Simulation summary

Task: estimate the PBEsol+U result for a substitutional Bi impurity at the vanadium site (Bi_V) in orthorhombic VHfO4 (Pmn21, #31) (on 1 of 4 sublattice sites).
Answer: net spin magnetic moment per cell 2.001 μB and largest on-site spin moment 1.051 μB

Task: estimate the DFT (LDA) result for a neutral vacant Zr site (Va_Zr) (site 1 of 2) in tetragonal ordered Hf0.25Zr0.75O2 (P-4m2, #115) (48-atom supercell).
Answer: net spin magnetic moment per cell 4 μB and largest on-site spin moment 0.611 μB

Q: What does MS2 give for As substituting for S in 2H-MoS2 (P63/mmc) (under +2% of biaxial strain in the (0001) plane, 25% As) (remark: doubtful)?
A: The net spin magnetic moment per cell is 0.487 μB and the largest on-site spin moment is 0.229 μB.

Task: estimate the DFT-r2SCAN result for a neutral Sb-on-Ga antisite (Sb_Ga) in trigonal ordered In0.5Ga0.5As0.5Sb0.5 (P3m1, #156) (36-atom supercell) (remark: doubtful).
Answer: net spin magnetic moment per cell 0.250 μB and largest on-site spin moment 0.027 μB

Q: What does optB88-vdW give for a neutral vacant Cl site (Va_Cl) in matlockite-type barium hydride chloride (24-atom supercell)?
A: The net spin magnetic moment per cell is 1 μB and the largest on-site spin moment is 0.185 μB.

Q: What does DFT-PBEsol give for a neutral vacant Sn site (Va_Sn) (site 2 of 2) in monoclinic SnHfO4 (Cm, #8) (36-atom supercell) (remark: doubtful)?
A: The net spin magnetic moment per cell is 4 μB.

Task: estimate the DFT-PBE result for a substitutional Ni impurity at the Fe site (Ni_Fe) in rhombohedral FeBi2ScO6 (R3, #146) (on 1 of 4 sublattice sites) (remark: doubtful).
Answer: net spin magnetic moment per cell 16 μB

Q: What does vdW-DF give for a substitutional N impurity at the O site (N_O) in tetragonal magnesium manganese(III) oxide (I41/a, #88) (12.5% N doping) (remark: not the ground state)?
A: The net spin magnetic moment per cell is 13.04 μB.

Task: estimate the DFT (LDA) result for S substituting for Br in RbSn2AsBr2 (P-6m2) (1 in 8) (remark: doubtful).
Answer: net spin magnetic moment per cell 0.002 μB and largest on-site spin moment 0.000 μB

Q: What does revPBE give for a substitutional Bi impurity at the Si site (Bi_Si) (site 1 of 3) in trigonal TiSiC2 (P3m1, #156) (16.7% Bi doping) (remark: doubtful: the moment doesn't fit the electron count, so bands are partly filled on this k-mesh)?
A: The net spin magnetic moment per cell is 0.757 μB and the largest on-site spin moment is 0.241 μB.

Q: What does DFT-PBEsol give for a neutral vacant Ge site (Va_Ge) in orthorhombic ordered Si0.5Ge0.5O2 (Cmmm, #65) (-2.25% biaxial strain in the (001) plane ({001} in the parent tetragonal cell), 24-atom supercell) (remark: doubtful: the moment doesn't fit the electron count, so bands are partly filled on this k-mesh)?
A: The net spin magnetic moment per cell is 3.095 μB and the largest on-site spin moment is 0.563 μB.

Q: What does DFT-PBEsol give for a substitutional In impurity at the Cd site (In_Cd) in rhombohedral ordered Mg0.75Cd0.25S (R3m, #160) (1-in-4 doping, with -1.5% equibiaxial strain parallel to (111)) (remark: doubtful)?
A: The net spin magnetic moment per cell is 0.924 μB.